Simulation summary

| compound | case | method | remark | wave number (harmonic) [cm^-1] |
|---|---|---|---|---|
| α-cristobalite SiO2(101) with 4.9 single silanols per nm² | band of the antisymmetric Hf-Cl stretch of Cl bonded to Hf (one mode per cell) at the reacting site after the step Hf-O-H* + HfCl4 → Hf-O-HfCl3* + HCl (earlier: HfCl4 binds at O-H and loses Cl as HCl, then H2O replaces the grafted group's Cl with OH, releasing HCl (three times)), 1.6 nm² cell | DFT-PBEsol | such values missed their lab check in r2SCAN+rVV10; the product may have lower forms; less sure, as it couples to atoms that were held | 306 |